Calculated properties

| crystal | symmetry | system | method | remark | surface energy per unit area [J/m²] |
|---|---|---|---|---|---|
| Ta3SiO6 | R-3m | (0001) surface | DFT-r2SCAN | may be polar | 1.3 |
| Mg2SbN | Cmcm | (010) surface | DFT-r2SCAN | - | 0.3 |
| LiBiO2 | Pmn21 | (010) surface | DFT-r2SCAN | - | 0.1 |
| AgMg2AlS4 | I-42m | (102) surface | DFT-r2SCAN | - | 0.7 |
| FeNi2 | I41/amd | (118) surface | DFT-r2SCAN | - | 2.4 |
| Mg2ScAsSe2 | P3m1 | (01-13) surface | r2SCAN+rVV10 | - | 0.8 |
| Cs6Ta5ReOCl4F30 | P1 | (100) surface | r2SCAN+rVV10 | perhaps lowered by a distortion | 0.2 |
| Cs2SnCl4 | I4/mmm | (103) surface | r2SCAN+rVV10 | perhaps lowered by a distortion | 0.2 |
| Ta4MoReN4 | P4/mmm | (001) surface | DFT-r2SCAN | - | 1.5 |
| Sc6O4Se5 | C2/m | (60-1) surface | r2SCAN+rVV10 | - | 0.7 |
| Mg2Rh3Sb | R-3m | (02-21) surface | DFT-PBEsol | - | 1.4 |
| TiAl9 | Cmmm | (041) surface | DFT-r2SCAN | - | 1.2 |
| Li2Rh3Si5 | Ibam | (211) surface | DFT-r2SCAN | - | 1.3 |
| HgIn2SnP4 | I-42m | (110) surface | DFT-r2SCAN | - | 0.7 |
| HfZrCu | I4mm | (116) surface | DFT-r2SCAN | - | 2.0 |
| BaAg8 | Cmcm | (010) surface | DFT-r2SCAN | - | 0.8 |
| Ru5Si3 | Pbam | (041) surface | DFT-r2SCAN | - | 2.2 |
| AgGa3 | Pmm2 | (102) surface | r2SCAN+rVV10 | - | 0.8 |
| half-Heusler TaFeSb | F-43m | (110) surface, no spin | DFT-r2SCAN | - | 2.2 |
| CdAs2 | I4122 | (211) surface | DFT-r2SCAN | perhaps lowered by a distortion | 0.5 |
| ScHf2N3 | P63mc | (10-12) surface | DFT-r2SCAN | - | 2.2 |
| InSn | P4/mmm | (212) surface | r2SCAN+rVV10 | - | 0.4 |
| ScMgRhSn | F-43m | (310) surface | DFT-r2SCAN | - | 0.9 |
| Ta2MoC3 | P63/mmc | (10-11) surface | DFT-r2SCAN | - | 2.6 |
| LuS2 | P21/c | (110) surface | r2SCAN+rVV10 | - | 0.8 |
| BaMnAlF7 | C2/c | (310) surface | r2SCAN+U | - | 0.5 |
| Fe2WO6 | P42/mnm | (201) surface | r2SCAN+U | - | 1.0 |
| PbTh2O2 | I4/mmm | (116) surface | DFT-r2SCAN | - | 1.1 |
| CoZnInGa | P42nm | (310) surface, NM calculation | DFT-r2SCAN | - | 1.3 |
| Pd2Pt | Pnma | (102) surface | r2SCAN+rVV10 | - | 2.0 |
| CaY2O4 | Fd-3m | (311) surface | DFT-r2SCAN | - | 1.4 |
| PbTe3 | P4/mmm | (114) surface | r2SCAN+rVV10 | - | 0.4 |